DFT results

Crystal & Space group & System & Functional & Remark & Result \\
\hline
GaIn$_{2}$AgSc$_{4}$(10$\bar{1}$0) surface & R$\bar{3}$m, #166 & 4.2 Å film & GGA-PBEsol & - & vacuum work function 3.7 eV \\
Rh$_{8}$W(110) surface & I4/mmm, #139 & 11.4 Å film & PET-OMAD-S (machine-learned potential) & - & surface energy σ 2.4 J m-2 \\
Ga$_{2}$Mg$_{5}$Ba(100) surface & Immm, #71 & 11.2 Å film & HSE12 & - & mean density of states in a window of roughly ±0.2 eV centred on E$_{F}$ 0.355 states/eV per atom \\
OsCs$_{2}$Cl$_{5}$Br(100) surface & I4mm, #107 & 14.6 Å film & HSE12s & - & maximum local spin moment 1.480 μB \\
Mo$_{2}$YSi$_{2}$C & P4/mmm, #123 & Ge-for-Si substitution, 1 in 16 & PBEsol+DMFT & - & maximum long-time d-shell magnetic moment in the paramagnetic phase 0.117 μB; largest unscreened (instantaneous) d-shell local moment 1.717 μB \\
YHBrI & P-3m1 & - & rVV10 & without LO-TO splitting & top zone-centre optical mode 979 1/cm \\
Sc6In2O & Fm-3m & (111) surface, 10.3 Å film & LDA & - & vacuum work function 4.0 eV \\
BiAuCa & Cmc2$_{1}$, #36 & Mg-for-Au substitution, 1 in 8 & HSE & - & substitution energy 0.8 eV \\
GaRuF$_{6}$ & R$\bar{3}$, #148 & neutral F self-interstitial, 32-atom cell & HSE & - & computed largest gap near E$_{F}$ 2.018 eV; computed E$_{LUMO}$ − E$_{HOMO}$ 2.018 eV; M$_{tot}$ per cell 3 μB; maximum local spin moment 0.747 μB \\
OsCsNO$_{3}$ & Pnma, #62 & P-for-O substitution (3-fold site), 1 in 12 & r²SCAN & - & computed largest gap near E$_{F}$ 1.333 eV; computed E$_{LUMO}$ − E$_{HOMO}$ 1.333 eV \\
WV$_{2}$B$_{6}$ & P6/mmm, #191 & Ti-for-vanadium substitution, 1 in 6 & GGA-PBEsol & - & mean density of states in a window of roughly ±0.4 eV centred on E$_{F}$ 0.417 states/eV per atom \\
Zn$_{4}$Cd$_{3}$S$_{7}$ & Cm, #8 & neutral S self-interstitial, 28-atom cell, from the pure elements & OFR2 & doubtful: it includes the strain energy of another functional's geometry & E$_{form}$ 1.4 eV \\
ordered SrTe$_{0.5}$Se$_{2.5}$ & Cmm2, #35 & - & HSE06+BSE & - & median optical transition energy 4.367 eV \\
Cu$_{3}$Sr$_{2}$O$_{5}$ & Cmmm, #65 & S-for-O substitution (site 2 of 3), 1 in 20 & r2SCAN+D3(BJ)-ATM & - & substitution energy 2.3 eV \\
ZnAuPt$_{2}$ & P4/mmm, #123 & - & r²SCAN & - & computed VBM–CBM gap 0.0 eV \\
ZnYPS & R$\bar{3}$m, #166 & 2D slab, 2 layers & HSE06+D3 & - & m$_{e}$* 0.28 m_0 \\
SnHf$_{2}$Se$_{6}$ & - & neutral vacant Se site in a sheet, 36-atom cell, from the pure elements & r²SCAN & - & E$_{form}$ 1.4 eV \\
WSSe & Pnma & sheet, 1 layer & r2SCAN+D3(BJ) & - & ΔH$_{f}$ -0.7 eV/atom \\
Ca$_{2}$Sr$_{3}$Ba$_{4}$(100) surface & C2/m, #12 & 9.0 Å film & PET-MAD-S 1.6 (machine-learned potential) & - & surface energy σ 0.4 J m-2 \\
Sn$_{8}$Ge$_{4}$PbSi$_{3}$ & Pm, #6 & - & GGA-PBEsol & - & computed VBM–CBM gap 0.0 eV \\
Al$_{4}$Pt$_{2}$Ir & C2/m, #12 & - & PET-OMat-S (machine-learned potential) & - & V/N 15 Å3/atom \\
Ga$_{2}$MgS$_{2}$Se$_{2}$ & P1, #1 & - & HSE & - & V/N 24 Å3/atom \\
Cs2N3Br & P4/mbm & (100) surface, 12.5 Å film & GGA-PBEsol & - & valence band maximum below the vacuum level 5.1 eV \\
V$_{3}$Ti & P4/nmm, #129 & - & GGA-PBEsol & - & mean density of states in a window of roughly ±0.2 eV centred on E$_{F}$ 1.728 states/eV per atom; Hill-averaged shear modulus G$_{H}$ 23.97 GPa; isotropic Young's modulus in the Voigt–Reuss–Hill (VRH) scheme 68.56 GPa; second-order elastic constant C$_{11}$ 252.2 GPa; second-order elastic constant C$_{12}$ 120.0 GPa; second-order elastic constant C$_{13}$ 129.3 GPa \\
Ba3Zn2SnPb3 & Cm & - & GGA-PBEsol & - & average distance from Sn to its 3 nearest neighbors 2.935 Å; average distance from Pb to its 3 nearest neighbors 2.934 Å \\
Sr8Sb5S & I-4 & neutral Sr interstitial, 28-atom cell, from the pure elements & GGA-PBEsol & - & E$_{form}$ 0.1 eV \\
NiCo$_{2}$Fe$_{2}$(100) surface & I4mm, #107 & 7.4 Å film & HSEsol & doubtful: the run may have ended in a false, metastable or unconverged electronic or spin state & vacuum work function 4.4 eV \\
GeSi$_{5}$ & P2/c, #13 & neutral Ge-on-Si antisite defect (site 1 of 3), 48-atom cell, Ge-rich & HSE & doubtful: it includes the strain energy of another functional's geometry & E$_{form}$ 0.0 eV \\
ZnAgHf & - & slab cut parallel to the (10$\bar{1}$0) plane, about 13 Å thick (on the ordered crystal's own axes), with Au for the outermost Ag & GGA-PBEsol & - & mean density of states in a window of roughly ±0.2 eV centred on E$_{F}$ 0.637 states/eV per atom \\
Bi$_{3}$Ga$_{3}$Zr$_{10}$ & P$\bar{6}$2m, #189 & - & HSE03 & - & mean density of states in a window of roughly ±0.4 eV centred on E$_{F}$ 0.503 states/eV per atom \\
ordered In$_{0.75}$Al$_{0.25}$P(11$\bar{2}$0) surface & R$\bar{3}$m, #166 & 3.8 Å film & HSE & - & CBM depth below vacuum 4.5 eV \\
AgCaSr(100) surface & I4mm, #107 & 3.8 Å film & GGA-PBEsol & doubtful: the cells may differ in a second way, such as a distortion that only some of them made, so their differences needn't come from the stated change & mean density of states in a window of roughly ±0.2 eV centred on E$_{F}$ 0.426 states/eV per atom \\